First-principles data

Compound  Space group  System  Functional  Remark  Result
Ru₂CoNiAl₄  R3̄m  point defect Co_Ru⁰, supercell of 32 atoms  DFT (PBE)  doubtful: the average over energy may be far from the value at the Fermi level itself, and can even change the other way  density of states within about 0.4 eV of the Fermi level 0.304 states/eV per atom
AlIn₇P₆As₂  C2  -  DFT (PBE)  -  mean distance from In to its 4 nearest neighbours 2.603 Å; mean distance from Al to its 4 nearest neighbours 2.417 Å
Ta3N5  -  (001) film, about 10 Å thick, with V for the outermost Ta  DFT (PBEsol)  -  ionization potential 5.54 eV
ordered Mg₀.₄Zn₀.₆O(1 0 0) surface  C2/m  6.8 Å thick layer  rigid-ion Morse (force field)  -  surface energy 1.41 J/m2